Computed values

## In2Cs3I7 (space group I4/mmm, #139)
r²SCAN+rVV10 results
density of states at the Fermi energy: 0.15 per eV per atom

## D019 Co3Ti (space group P6_3/mmc, #194)
r²SCAN results
density of states at the Fermi energy: 1.06 per eV per atom

## Au2Sr5 (space group C2/c, #15)
r²SCAN results
density of states at the Fermi energy: 0.82 per eV per atom

## GaIrSc (space group Pnma, #62)
r²SCAN results
density of states at the Fermi energy: 0.50 per eV per atom

## IrZr2Si2 (space group P4/mbm, #127)
r²SCAN results
density of states at the Fermi energy: 0.45 per eV per atom

## Rh5CoTa2 (space group Pbam, #55)
r²SCAN results
density of states at the Fermi energy: 0.49 per eV per atom

## Pt14CrZr (space group P4/mmm, #123)
r²SCAN results
density of states at the Fermi energy: 1.14 per eV per atom

## LaScSi (space group P4/nmm)
r²SCAN results
density of states at the Fermi energy: 0.60 per eV per atom

## Cu2Pd8Ge (space group C2/m, #12)
r²SCAN results
density of states at the Fermi energy: 0.66 per eV per atom

## RhRuCoV (space group Pmmm, #47)
r²SCAN results
density of states at the Fermi energy: 0.76 per eV per atom

## Rh4YSr (space group F-43m, #216)
r²SCAN results
density of states at the Fermi energy: 0.69 per eV per atom

## Sc2ZrNiCu2In3 (space group Amm2)
r²SCAN results
density of states at the Fermi energy: 0.49 per eV per atom